At the r2SCAN+rVV10//rev-vdW-DF2 level, the reaction Si2Cl6* → SiCl2SiCl3* + Cl* on Si-terminated ZrSi2(021) (axes c < a < b) (remark: the same calculation in rev-vdW-DF2 missed its lab check; an adsorbed state has a lower form, perhaps behind a barrier; DFT didn't follow the whole path) shows an energy barrier for the surface reaction from the adsorbed initial state of 0.26 eV.

According to HSE06 ΔSCF on r2SCAN+rVV10 geometries, a C atom (bonded to 3 H and O) of intact adsorbed MeOH on a-HfO2 (6.7 F/nm²) (coverage 0.84 per nm²) (remark: not checked against measurements; one small patch, and a learned potential made the glass; the surface is metastable, as it has a lower form; a bond of the surface opens) has a C 1s XPS chemical shift from C bound to 3 H and one O in gaseous methanol of 0.21 eV.

According to harmonic transition-state theory on rev-vdW-DF2, the splitting of surface-bound HCOOH into surface-bound COOH and H on the iridium (111) surface already carrying 1.2 ethylcyclopentadienyl ligands per square nanometer (1.61 nm² cell) (remark: this method missed its lab check on clean surfaces' barriers; any barrier to entering the layer is left out) has a log₁₀ of the reaction probability per gas-surface collision at 300 °C, without blocking by the layer of -4.1.

At the transition-state theory on rev-vdW-DF2//r2SCAN+rVV10 level, the reaction O-H* + Ti(NMe2)4 → O-Ti(NMe2)3* + HNMe2 (first ligand exchange) on GaAs(110) with OH on every surface Ga and H on every surface As, one per atom (1.35 nm² cell) (remark: r2SCAN+rVV10 missed its lab check on barriers) shows a log10 k_ads→TS (k in s⁻¹) at 100 °C of 10.2, a log10 k_ads→TS (k in s⁻¹) at 200 °C of 10.6, a log10 k_ads→TS (k in s⁻¹) at 300 °C of 10.9 and a log10 k_ads→TS (k in s⁻¹) at 400 °C of 11.1.

At the HSE06+D3(BJ)//r2SCAN+rVV10 level, Ru_2 on clean monoclinic WO3(001) (unreacted with the surface) (remark: the same calculation in r2SCAN+rVV10 missed its lab check; an atom lies within the surface; may include a change of the surface itself) shows an energy of the non-flat (heaped or upright) geometry referenced to the flat-lying geometry of 0.56 eV.

According to TASK, H interstitial near the amorphous ZrO2/amorphous Al2O3 interface (0.3 Å into the amorphous Al2O3 from interface 2, bonded to 1 O at charge +1, bonded to 2 Zr at charge -1) (remark: one site in one model; a metastable level in HSE06; the H stays a proton, with its electrons on the stack's own atoms; its depth differs with its charge; the same calculation in HSE06 missed its lab check) has an Et − Ev (+1/0), a-ZrO2 of 4.52 eV.

At the r²SCAN level, an O vacancy near the interface of amorphous SiO2 on β-Ga2O3(-201) (2.9 Å into the β-Ga2O3 from interface 1, total charge +1, reaction: H in the O vacancy → the vacancy + H on a nearby anion) (remark: one path at one site in one model; only H's modes are counted; not checked against measurements) shows a forward-barrier shift from zero-point motion with hydrogen of -0.044 eV, a zero-point vibrational energy (ZPVE) correction to the forward barrier height, deuterium case of -0.031 eV, a change in reverse barrier height due to zero-point energy, H case of -0.171 eV, a zero-point correction to the reverse barrier with deuterium of -0.121 eV, a zero-point vibrational energy (ZPVE) correction to the energy of reaction, with H of 0.127 eV and a ΔE_ZPE (reaction, D) of 0.090 eV.

At the HSE06 on r2SCAN geometries level, oxygen on the arsenic sublattice at the As-core 30° Shockley partial dislocation in BAs (boron arsenide) [F-43m] (Burgers vector 1/6⟨112⟩, line along ⟨110⟩, glide plane (111), core structure: glide set, with its core atoms paired along the line, one defect per 13.5 Å of line) (remark: not checked against measurements; an electronic state is unsure) shows a thermodynamically stable defect charge state at the core, midgap Fermi level of -1 e, an equilibrium charge state q in the bulk for EF = E_VBM + Eg/2 of 0.00 e, a (+1/0) transition level above the bulk valence band maximum for the defect in bulk material of 0.44 eV and a (0/-1) transition level above the bulk valence band maximum for the defect in bulk material of 0.98 eV.

According to rev-vdW-DF2//r2SCAN+rVV10, the reaction O-H* + SiH3(NiPr2) → O-SiH3* + HNiPr2 (first ligand exchange) on hydroxylated wurtzite ZnO(10-10), with 3.0 terminal OH, 3.0 bridging OH and 3.0 H2O per nm² (1.34 nm² cell) (remark: r2SCAN+rVV10 missed its lab check on barriers; a higher saddle may lie on the way; a lower path may exist; the saddle covers only a later part of the step; the saddle covers only part of the step; the saddle may be that of another motion) has a reverse barrier (largest rise from a minimum to a saddle) of 0.50 eV.

At the r2SCAN+rVV10 level, O on the Sb site in GaAlSb2 [P-4m2] (an ordered alloy) shows a nearest-neighbour O–Al distance, charge state -1 of 1.73 Å and an oxygen displacement from the lattice site in the -1 charge state of 1.25 Å.

According to RPBE//rev-vdW-DF2, atomic Ni adsorbed on Ni-terminated δ-Ni2Si(100) (axes b < a < c) precovered with 5.7 CO per nm² (1.05 nm² cell) (remark: the same calculation in rev-vdW-DF2 missed its lab check on clean surfaces) has a formation energy against Ni(s) of 0.02 eV and an adsorption energy difference from the bare surface (positive if weaker) of 0.09 eV.

According to DD-PBE0 on HSE06 geometries, the Si–Ti complex (Si_Hf–Ti_Hf) in hafnon (hafnium silicate) (charge +1, spin 1/2, about C1 symmetry, nucleus: Si with 4 O at 1.56 to 1.68 Å, 1.68 Å from the atom with the most spin) has a net spin within the atom's Voronoi cell of -0.011 electrons.

At the HSE06 ΔSCF level, a Ge atom (bonded to 2 Ge at 2.46 Å and 1 Si at 2.46 Å; 2.0 Å from the defect's centre; 6.5 Å into the Si0.5Ge0.5 from the interface) at a Ge vacancy (charge -1; spin moment 1 μB; 7.8 Å into the Si0.5Ge0.5 from the interface) in a stack of Si0.5Ge0.5 grown pseudomorphically on Si(001) (remark: atoms' shifts narrowly missed their lab check; one small model of the interface; the mean of any spin-split line) shows a change in the same atom's Ge 2p binding energy on introducing the defect of -0.76 eV.

According to LAK on r2SCAN geometries, a Ga atom (bonded to 5 O; 3.47 Å from the defect) at an O vacancy holding one H (charge -1; as H on metal; the missing O was bonded to 3 Ga and 1 Zn; nearest metals Ga at 1.5 Å, Ga at 1.8 Å, Zn at 2.2 Å, Ga at 2.4 Å and Zn at 3.4 Å) in amorphous 1:4:1 indium-gallium-zinc oxide (remark: such values missed their lab check; a learned potential made the glass; it may ionize in a larger cell; metals trap two of the electrons, and in HSE06 such forms are almost never as stable as charge +1) has a ⁷¹Ga quadrupole coupling C_Q (eQV_zz/h) of -14.8 MHz.

According to TASK on r2SCAN geometries, BP (F-43m) at a substitutional C doping level of 6.7×10²⁰ cm⁻³ (B-site dopant fraction x = 1.56%) (periodic array of neutral dopants, at the undoped r2SCAN lattice, no spin-orbit coupling) (remark: the same calculation in HSE06 missed its lab check) has an optical effective mass of the undoped host in the rigid-band approximation at the same electron concentration of 0.352 m0 and an unscreened plasma frequency ħω_p (rigid-band model of the undoped host, same electron density) of 1.62 eV.

At the ωB97M-V/SMD//B3LYP-D4 level, the intermediate in the aqueous oxidation of the Si-H bond of Si(SiH3)2(OH)-H (a cluster model of silicon) by H2O2 with NH3 (3 further explicit waters, etchant at 1 mol/L, its parts already together, multistep oxidation; at this point: adduct) shows a Si-H WBO (bond to leaving group) of 0.90, an IAO partial charge of the central Si of 0.70 e and an IAO-derived partial atomic charge on the H being displaced of -0.18 e.

At the harmonic transition-state theory on optB88-vdW//rev-vdW-DF2 level, the reaction Rh(acac)(cod)* → Rh(acac)* + cod* on Rh(111) precovered with 5.7 NH per nm² (1.57 nm² cell, acac: acetylacetonate, cod: 1,5-cyclooctadiene) (remark: the same calculation in rev-vdW-DF2 missed its lab check on clean surfaces' barriers; only an estimate, as no saddle converged; may be too fast, as any rise to the separated fragments isn't counted) shows a log10 of the forward rate constant in s⁻¹ at 200 °C of -5.3, a log10 of the forward rate constant in s⁻¹ at 300 °C of -1.8 and a log10 of the forward rate constant in s⁻¹ at 400 °C of 0.7.

At the r2SCAN on HSE06 geometries level, the F–N complex (F_O–N_O) in HfZrO4 (HZO) [Pc] (polar orthorhombic phase, Hf and Zr in alternate (001) planes, charge +1, spin 1/2, on the O site with 1 Hf and 2 Zr at a mean 2.11 Å and the O site with 2 Hf and 1 Zr at a mean 2.11 Å, about C1 symmetry) (remark: this charge is never the stable one) shows a spin population summed over all F atoms of 0.00 electrons, a spin population summed over all Hf atoms of -0.01 electrons, a spin population summed over all N atoms of 0.83 electrons, a spin population summed over all O atoms of 0.20 electrons and a spin population summed over all Zr atoms of -0.01 electrons.

According to DLPNO-CCSD(T)/CBS//B3LYP-D4 plus ωB97M-V/SMD solvation, Al-N bond breaking by H2O in the water-solvated Al(OH)2(H2O)-NHAl(OH)2(H2O) cluster model of AlN (3 further explicit waters, in pure water, hydrolysis) (remark: this method missed its lab check; includes the metal's uptake of water; the metal may hold too few waters; forms with a further bridge, which can be much lower, were left out) has a Gibbs free energy of the product complex relative to the separated reactants at 25 °C of -50.3 kJ/mol.

According to harmonic transition-state theory on RPBE//rev-vdW-DF2, the elementary step Si2H6(ads) + Cl(ads) → SiH3SiH2(ads) + HCl(ads) on NiSi(111) (Ni/Si termination) precovered with 6.9 Cl atoms/nm² (1.16 nm² cell) (remark: the layer rearranges into a higher form than its reference, and a lower one may exist; the surface itself rearranges) has a lg(kf/s⁻¹) at 200 °C, site-normalised, unit coverages of -1.4, a lg(kf/s⁻¹) at 300 °C, site-normalised, unit coverages of 1.0 and a lg(kf/s⁻¹) at 400 °C, site-normalised, unit coverages of 2.6.

At the GGA-PBEsol level, the band of the bend of OH bonded to Si (the lower in wavenumber of 2 such; one mode per cell) at the reacting site after the step O-HfI3* + H2S → O-HfI2(SH)* + HI (earlier: HfI4 binds at O-H and loses I as HI) on SiO2(101) (α-cristobalite, 4.9 single silanols/nm²) (1.6 nm² cell) (remark: not checked against measurements; the product may have lower forms) shows an IIR per cell (E ⊥ surface) of 76 km/mol.

According to DD-PBE0 on HSE06 geometries, Si on C's site next to Ti on Si's site in 4H-SiC [P63mc] (4H polytype, charge -1, spin 1/2, on the quasi-cubic site of C and the quasi-cubic site of Si, about Cs symmetry, nucleus: Si with 4 C at 1.83 to 1.90 Å, 3.23 Å from the atom with the most spin, mean of 2 alike) (remark: the isotropic part lacks core polarization) has an A_iso(²⁹Si) of -23.6 MHz and an anisotropic HF interaction constant b for ²⁹Si (defined by A∥ = a + 2b) of -1.09 MHz.

According to r2SCAN+rVV10, the reaction Si-O + H2 → Si-H + H-O of one molecule with one Si-O bond in B-doped silica glass with B/Si = 4/15 (simulated as Si30B8O72) (at one 1.62 Å bond picked for a low transition state, with the attacked Si bonded to 4 O, and the leaving O to 1 B and 1 Si at an angle of 136° to the bond, at the transition state) (remark: the glass is a bond-switching model) has an imaginary-mode wavenumber with the rest of the host held rigid of 1038 cm-1, a leaving-group distance d(Si–O_lg) at the attacked Si of 1.85 Å, a Si–H distance (attacked atom to the molecule's attacking atom) of 1.66 Å, a distance between the attacking H of the molecule and the transferred H of 1.14 Å and a leaving O–transferred H separation of 1.13 Å.

According to ωB97M-V/SMD//B3LYP-D4, the aqueous cleavage of the Si-C bond of SiF3-C2H5 (a cluster model of a low-k film, as made or after a plasma) by acid hydrolysis with H3O⁺ (3 further explicit waters, etchant at 1 mol/L, associative path) (remark: this method missed its lab check; the change with temperature is unreliable; probably too high, as the hydronium must stay beside the bond) has a free energy of activation ΔG_act (80 °C, max. rise from reactants or any prior minimum) of 194.3 kJ/mol, a log10(k_Eyring/s⁻¹) per bond at 80 °C with 1 mol/L etchant of -15.9, a free energy of activation ΔG_act (160 °C, max. rise from reactants or any prior minimum) of 211.7 kJ/mol and a log10(k_Eyring/s⁻¹) per bond at 160 °C with 1 mol/L etchant of -12.6.